First-principles data

[r²SCAN] Cu2 O1 (Pn-3m), defect pair of a N-on-O substitution and a Cl-on-O substitution (N_O–Cl_O), charge 0 (remark: such values missed their lab check, which had only other elements): initial-state chemical shift of the Cu 2p binding energy with respect to the defect-free host, averaged over 2 atoms located 3.6 Å from the center of the defect = 0.26 eV, initial-state ΔE_B(Cu 2p), defective minus perfect crystal, for a single atom 3.9 Å from the defect centre (lower signed value of 2 site types there) = -0.06 eV, initial-state Cu 2p core-level binding energy shift relative to the pristine crystal for an atom 3.9 Å from the defect center (higher value of 2 inequivalent site types at that distance) = 0.03 eV, initial-state chemical shift of the Cu 2p binding energy with respect to the defect-free host, averaged over 2 atoms located 4.2 Å from the center of the defect = -0.06 eV, ΔE_B(Cu 2p) w.r.t. perfect bulk (initial-state approx., 1 atom, 4.5 Å from defect center) = -0.17 eV, ΔE_B(Cu 2p) w.r.t. perfect bulk (initial-state approx., 1 atom, 5.1 Å from defect center) = 0.16 eV